Simulation summary

* a-In–Ga–Zn–O with cation ratio In:Ga:Zn = 2:1:1, O vacancy holding one H (charge 0; with one electron trapped on metals): r2SCAN meta-GGA (remark: not checked against measurements; a learned potential made the glass; such forms are almost never the stable ones; some sites may ionize in a larger cell; some sites ionize in HSE06) standard deviation of the whole ESR pattern from In, Ga and H hyperfine splittings (mean over 4 sites) 130.8 mT, standard deviation of the whole ESR pattern from In, Ga and H hyperfine splittings (lowest of 4 sites) 42.9 mT, standard deviation of the whole ESR pattern from In, Ga and H hyperfine splittings (highest of 4 sites) 257.2 mT, scatter (1σ) of the standard deviation of the whole ESR pattern from In, Ga and H hyperfine splittings (over 4 sites) 90.3 mT
* a-In–Ga–Zn–O with cation ratio In:Ga:Zn = 2:1:3, O vacancy (charge +1; the missing O was bonded to 1 Ga and 3 Zn; nearest metals Ga at 1.8 Å, Zn at 1.9 Å, Zn at 2.4 Å, Zn at 2.4 Å and Zn at 3.3 Å): HSE06 on r2SCAN geometries (remark: not checked against measurements; a learned potential made the glass; it may ionize in a larger cell; this form is never the stable one in HSE06) standard deviation of the whole ESR pattern from In, Ga and H hyperfine splittings 39.1 mT, standard deviation of the whole ESR pattern from In, Ga and H hyperfine splittings (without the nucleus that adds most) 12.2 mT, participation ratio of the spin (as a share of a cell of about 160 atoms) 0.055
* amorphous Ga2O3 (a-Ga2O3), O vacancy (charge +1; the missing O was bonded to 3 Ga; nearest metals Ga at 1.7 Å, Ga at 1.9 Å, Ga at 2.1 Å, Ga at 3.0 Å and Ga at 3.5 Å): r2SCAN meta-GGA (remark: not checked against measurements; a learned potential made the glass; this form is never the stable one in HSE06) standard deviation of the whole ESR pattern from In, Ga and H hyperfine splittings 70.5 mT, standard deviation of the whole ESR pattern from In, Ga and H hyperfine splittings (without the nucleus that adds most) 14.5 mT, participation ratio of the spin (as a share of a cell of about 180 atoms) 0.041
* amorphous InGaZnO4 (a-InGaZnO4), O vacancy holding two H (charge +1; as H2; the missing O was bonded to 2 In and 1 Ga; nearest metals In at 2.1 Å, Ga at 2.3 Å, In at 3.0 Å, Ga at 3.7 Å and Ga at 3.8 Å): HSE06 on r2SCAN geometries (remark: not checked against measurements; a learned potential made the glass; it may ionize in a larger cell; this form is never the stable one in HSE06) standard deviation of the whole ESR pattern from In, Ga and H hyperfine splittings 695.4 mT, standard deviation of the whole ESR pattern from In, Ga and H hyperfine splittings (without the nucleus that adds most) 21.0 mT, participation ratio of the spin (as a share of a cell of about 170 atoms) 0.022
* amorphous Ga-Zn oxide (Ga:Zn = 1:1), O vacancy (charge +1; the missing O was bonded to 2 Ga and 2 Zn; nearest metals Ga at 1.8 Å, Ga at 1.8 Å, Zn at 2.3 Å, Zn at 2.4 Å and Zn at 3.5 Å): LAK on r2SCAN geometries (remark: not checked against measurements; a learned potential made the glass; this form is never the stable one in HSE06) standard deviation of the whole ESR pattern from In, Ga and H hyperfine splittings 79.4 mT, standard deviation of the whole ESR pattern from In, Ga and H hyperfine splittings (without the nucleus that adds most) 7.8 mT, participation ratio of the spin (as a share of a cell of about 160 atoms) 0.043
* a-In–Ga–Zn–O with cation ratio In:Ga:Zn = 2:3:1, interstitial H (charge 0; as H on metal; nearest metals Zn at 1.8 Å, Ga at 2.2 Å, In at 2.5 Å, Ga at 3.2 Å and Ga at 3.4 Å): LAK on r2SCAN geometries (remark: not checked against measurements; a learned potential made the glass; the structure isn't a minimum in HSE06; this form is never the stable one in HSE06) standard deviation of the whole ESR pattern from In, Ga and H hyperfine splittings 21.0 mT, standard deviation of the whole ESR pattern from In, Ga and H hyperfine splittings (without the nucleus that adds most) 15.2 mT, participation ratio of the spin (as a share of a cell of about 170 atoms) 0.024
* amorphous Ga-Zn oxide (Ga:Zn = 1:5), O vacancy (charge +1; the missing O was bonded to 1 Ga and 2 Zn; nearest metals Ga at 1.8 Å, Zn at 2.0 Å, Zn at 2.7 Å, Zn at 2.8 Å and Zn at 2.8 Å): HSE06 on r2SCAN geometries (remark: not checked against measurements; a learned potential made the glass; this form is never the stable one in HSE06) standard deviation of the whole ESR pattern from In, Ga and H hyperfine splittings 76.1 mT, standard deviation of the whole ESR pattern from In, Ga and H hyperfine splittings (without the nucleus that adds most) 1.0 mT, participation ratio of the spin (as a share of a cell of about 150 atoms) 0.037
* amorphous In-Ga oxide (In:Ga = 1:5), O vacancy holding one H (charge 0; as H on metal; the missing O was bonded to 3 Ga; nearest metals Ga at 1.8 Å, Ga at 1.8 Å, Ga at 2.4 Å, Ga at 3.4 Å and Ga at 3.5 Å): LAK on r2SCAN geometries (remark: not checked against measurements; a learned potential made the glass; this form is never the stable one in HSE06) standard deviation of the whole ESR pattern from In, Ga and H hyperfine splittings 175.1 mT, standard deviation of the whole ESR pattern from In, Ga and H hyperfine splittings (without the nucleus that adds most) 44.9 mT, participation ratio of the spin (as a share of a cell of about 180 atoms) 0.046
* a-In–Ga–Zn–O with cation ratio In:Ga:Zn = 1:3:6, interstitial H (charge 0; as H on metal; nearest metals Zn at 1.7 Å, Zn at 1.7 Å, Zn at 2.6 Å, Zn at 3.3 Å and Ga at 3.4 Å): HSE06 on r2SCAN geometries (remark: not checked against measurements; a learned potential made the glass; the structure isn't a minimum in HSE06; this form is never the stable one in HSE06) standard deviation of the whole ESR pattern from In, Ga and H hyperfine splittings 7.3 mT, standard deviation of the whole ESR pattern from In, Ga and H hyperfine splittings (without the nucleus that adds most) 2.8 mT, participation ratio of the spin (as a share of a cell of about 150 atoms) 0.033
* amorphous gallium-zinc oxide (5:1 Ga:Zn), O vacancy (charge +1): HSE06 on r2SCAN geometries (remark: not checked against measurements; a learned potential made the glass; such forms are almost never the stable ones; some sites may ionize in a larger cell; some sites aren't minima in HSE06) standard deviation of the whole ESR pattern from In, Ga and H hyperfine splittings (mean over 29 sites) 98.9 mT, standard deviation of the whole ESR pattern from In, Ga and H hyperfine splittings (lowest of 29 sites) 41.7 mT, standard deviation of the whole ESR pattern from In, Ga and H hyperfine splittings (highest of 29 sites) 176.2 mT, scatter (1σ) of the standard deviation of the whole ESR pattern from In, Ga and H hyperfine splittings (over 29 sites) 37.1 mT
* a-In–Ga–Zn–O with cation ratio In:Ga:Zn = 3:2:1, O vacancy holding one H (charge 0; as H on metal; the missing O was bonded to 2 In and 1 Ga; nearest metals Ga at 1.9 Å, In at 2.0 Å, In at 2.3 Å, Ga at 3.3 Å and Zn at 3.4 Å): LAK on r2SCAN geometries (remark: not checked against measurements; a learned potential made the glass; it may ionize in a larger cell; this form is never the stable one in HSE06) standard deviation of the whole ESR pattern from In, Ga and H hyperfine splittings 131.5 mT, standard deviation of the whole ESR pattern from In, Ga and H hyperfine splittings (without the nucleus that adds most) 24.0 mT, participation ratio of the spin (as a share of a cell of about 170 atoms) 0.030
* a-In–Ga–Zn–O with cation ratio In:Ga:Zn = 5:1:3, O vacancy holding one H (charge 0; as H on metal; the missing O was bonded to 2 In, 1 Ga and 1 Zn; nearest metals Ga at 2.0 Å, In at 2.1 Å, In at 2.2 Å, Zn at 2.4 Å and In at 3.4 Å): r2SCAN meta-GGA (remark: not checked against measurements; a learned potential made the glass; this form is never the stable one in HSE06) standard deviation of the whole ESR pattern from In, Ga and H hyperfine splittings 531.6 mT, standard deviation of the whole ESR pattern from In, Ga and H hyperfine splittings (without the nucleus that adds most) 9.3 mT, participation ratio of the spin (as a share of a cell of about 170 atoms) 0.037
* amorphous indium-gallium oxide (1:2 In:Ga), O vacancy (charge +1; the missing O was bonded to 2 In and 2 Ga; nearest metals Ga at 1.7 Å, In at 2.0 Å, In at 2.4 Å, Ga at 2.5 Å and Ga at 3.4 Å): LAK on r2SCAN geometries (remark: not checked against measurements; a learned potential made the glass; this form is never the stable one in HSE06) standard deviation of the whole ESR pattern from In, Ga and H hyperfine splittings 113.9 mT, standard deviation of the whole ESR pattern from In, Ga and H hyperfine splittings (without the nucleus that adds most) 45.8 mT, participation ratio of the spin (as a share of a cell of about 180 atoms) 0.049
* a-In–Ga–Zn–O with cation ratio In:Ga:Zn = 1:1:2, O vacancy (charge +1): r2SCAN meta-GGA (remark: not checked against measurements; a learned potential made the glass; such forms are almost never the stable ones; some sites may ionize in a larger cell; some sites aren't minima in HSE06) standard deviation of the whole ESR pattern from In, Ga and H hyperfine splittings (mean over 36 sites) 169.6 mT, standard deviation of the whole ESR pattern from In, Ga and H hyperfine splittings (lowest of 36 sites) 17.0 mT, standard deviation of the whole ESR pattern from In, Ga and H hyperfine splittings (highest of 36 sites) 521.9 mT, scatter (1σ) of the standard deviation of the whole ESR pattern from In, Ga and H hyperfine splittings (over 36 sites) 149.8 mT
* a-In–Ga–Zn–O with cation ratio In:Ga:Zn = 5:1:6, O vacancy (charge +1; the missing O was bonded to 1 In and 3 Zn; nearest metals In at 2.0 Å, Zn at 2.4 Å, Zn at 2.5 Å, Zn at 2.7 Å and Zn at 3.7 Å): HSE06 on r2SCAN geometries (remark: not checked against measurements; a learned potential made the glass; this form is never the stable one in HSE06) standard deviation of the whole ESR pattern from In, Ga and H hyperfine splittings 489.1 mT, standard deviation of the whole ESR pattern from In, Ga and H hyperfine splittings (without the nucleus that adds most) 12.0 mT, participation ratio of the spin (as a share of a cell of about 160 atoms) 0.026
* amorphous In-Ga-Zn oxide (In:Ga:Zn = 4:1:1), interstitial H (charge 0; as H on metal; nearest metals Zn at 1.8 Å, Zn at 2.3 Å, Zn at 2.3 Å, Ga at 2.3 Å and Ga at 2.5 Å): LAK on r2SCAN geometries (remark: not checked against measurements; a learned potential made the glass; the structure isn't a minimum in HSE06; this form is never the stable one in HSE06) standard deviation of the whole ESR pattern from In, Ga and H hyperfine splittings 16.7 mT, standard deviation of the whole ESR pattern from In, Ga and H hyperfine splittings (without the nucleus that adds most) 3.5 mT, participation ratio of the spin (as a share of a cell of about 170 atoms) 0.033